First-principles data

- MoO$_2$Br$_2$ + HCl → MoO$_2$BrCl + HBr protolysis transition state in the gas phase, singlet reaction channel: ωB97X-D3(BJ) bond-breaking Mo···Br distance 2.68 angstrom, Mayer bond order of the scissile molybdenum–bromine bond 0.59, bond-breaking H···Cl distance 1.63 angstrom, Mayer bond order of the scissile hydrogen–chlorine bond 0.37, r_Mo–Cl (forming bond) 2.49 angstrom, MBO(Mo···Cl) for the bond being formed 0.64
- the gas-phase ligand exchange MoO2Br2 + Al(C2H5)3 → MoO2(C2H5)Br + Al(C2H5)2Br: ωB97X-D3(BJ) reacting Mo-Br bond length in reactant 1 2.38 angstrom, Mo–Br Mayer bond order in the first reactant (reacting bond) 1.03, Hirshfeld charge of Mo in the first reactant 0.83 e, length of the reacting Al–C bond in the second reactant 1.96 angstrom, Mayer bond index for the Al-C bond that reacts in the second reactant 1.03, Hirshfeld charge of the aluminum atom in the second reactant 0.57 e
- transition structure for formation of MoO$_2$BrCl and SiBrCl$_3$ via gas-phase ligand exchange of MoO$_2$Br$_2$ with SiCl$_4$, singlet reaction channel: ωB97X-D3(BJ) bond-breaking Mo···Br distance 2.58 angstrom, Mayer bond order of the scissile molybdenum–bromine bond 0.65, bond-breaking Si···Cl distance 2.30 angstrom, Mayer bond order of the scissile silicon–chlorine bond 0.70, r_Mo–Cl (forming bond) 2.51 angstrom, MBO(Mo···Cl) for the bond being formed 0.57